| Crystal | System | Functional | Remark | Ground-state Al partial charge from intrinsic atomic orbitals [e] |
|---|---|---|---|---|
| fully strained Al0.25Ga0.75N on (0001) GaN | Al atom (bonded to 3 N at 1.81 to 1.82 Å; 2.4 Å from the defect's centre; 0.8 Å into the Al0.25Ga0.75N from the interface at the N face (000-1) of GaN) at an N vacancy (charge +3; 1.6 Å into the Al0.25Ga0.75N from the interface at the N face (000-1) of GaN) in a stack | HSE06 | one small model of the interface; the alloy is an ordered stand-in | 1.12 |
| amorphous Al2O3 film on a β-Ga2O3(-201) substrate | Al atom (bonded to 4 O at 1.85 to 1.93 Å; 1.7 Å from the defect's centre; 4.1 Å into the amorphous Al2O3 from the interface) at an O vacancy (charge 0; 4.4 Å into the amorphous Al2O3 from the interface) in a stack | HSE06 | one small model of the interface; the glass has partly ordered | 0.95 |
| a-HfO2/a-Al2O3 stack | Al atom (bonded to 5 O at 1.74 to 2.03 Å; 3.1 Å from the defect's centre; 0.9 Å into the amorphous Al2O3 from the interface) at an O vacancy with added H (charge +1; 0.5 Å into the amorphous HfO2 from the interface) in a stack | HSE06 | one small model of the interface; includes a wider rearrangement of the stack; atoms move off their sites | 1.27 |
| Al2O3 on (0001) GaN | Al atom (bonded to 4 O at 1.73 to 1.82 Å; 3.2 Å from the defect's centre; 1.6 Å into the amorphous Al2O3 from the interface at the Ga face (0001) of GaN) at an O vacancy with added H (charge +3; 2.7 Å into the amorphous Al2O3 from the interface at the Ga face (0001) of GaN) in a stack | HSE06 | one small model of the interface; the glass has partly ordered; includes a wider rearrangement of the stack; atoms move off their sites; the passivant doesn't stay bonded at the defect | 1.32 |
| Al2O3 on (0001) Al0.25Ga0.75N | Al atom (bonded to 4 N at 1.89 to 1.92 Å; 3.7 Å from the defect's centre; 4.1 Å into the Al0.25Ga0.75N from the interface at the N face (000-1) of Al0.25Ga0.75N) at interstitial H (charge +1; 5.4 Å into the Al0.25Ga0.75N from the interface at the N face (000-1) of Al0.25Ga0.75N) in a stack | HSE06 | one small model of the interface; the glass has partly ordered | 1.08 |